- HgMg₂Se₃ [Cc, no. 9]: the study of doping limits (r2SCAN+rVV10, against HSE06's band edges) n-type doping limit below the conduction-band bottom -0.06 eV, p-type doping limit above the valence-band top 0.32 eV
- BLiS₃Sr [Pnma, no. 62]: the study of doping limits (r2SCAN, against HSE06's band edges) n-type doping limit below the conduction-band bottom 1.29 eV, p-type doping limit above the valence-band top 0.80 eV, higher doping limit 1.29 eV
- Ga₂N₄Sr₃ [Pnna, no. 52]: the study of doping limits (r2SCAN, against HSE06's band edges) n-type doping limit below the conduction-band bottom -0.01 eV, p-type doping limit above the valence-band top 1.00 eV, lower doping limit -0.01 eV
- otavite (cadmium carbonate): the study of doping limits (r2SCAN, against HSE06's band edges) n-type doping limit below the conduction-band bottom 0.51 eV, p-type doping limit above the valence-band top 0.38 eV
- Bi₂Se₅Sn₂ [P3̄m1, no. 164]: the study of doping limits (r2SCAN+rVV10, against HSE06's band edges) n-type doping limit below the conduction-band bottom 0.16 eV, p-type doping limit above the valence-band top 0.23 eV
- Cu2CdGeTeS3 [Cm]: the study of doping limits (r2SCAN, against HSE06's band edges) n-type doping limit below the conduction-band bottom 0.46 eV, p-type doping limit above the valence-band top 0.14 eV
- Al₂S₆Zn₃ [R3, no. 146]: the study of doping limits (r2SCAN+rVV10, against HSE06's band edges) n-type doping limit below the conduction-band bottom 1.21 eV, p-type doping limit above the valence-band top 0.92 eV
- As₄Ba₄Se₁₁ [Pnnm, no. 58]: the study of doping limits (r2SCAN+rVV10, against HSE06's band edges) n-type doping limit below the conduction-band bottom 0.498 eV
- Al₂CuLiTe₄ [I4̄, no. 82]: the study of doping limits (r2SCAN, against HSE06's band edges) n-type doping limit below the conduction-band bottom 1.32 eV, p-type doping limit above the valence-band top 0.09 eV
- As₄K₂SiZn₃ [C222, no. 21]: the study of doping limits (r2SCAN+rVV10, against HSE06's band edges) n-type doping limit below the conduction-band bottom 0.34 eV, p-type doping limit above the valence-band top -0.11 eV
- BaIn₄Se₇ [Pmn2₁, no. 31]: the study of doping limits (r2SCAN+rVV10, against HSE06's band edges) n-type doping limit below the conduction-band bottom 0.28 eV
- CuIn₃P₂Te₂ [P4̄m2, no. 115]: the study of doping limits (r2SCAN, against HSE06's band edges) n-type doping limit below the conduction-band bottom -0.05 eV, p-type doping limit above the valence-band top 0.09 eV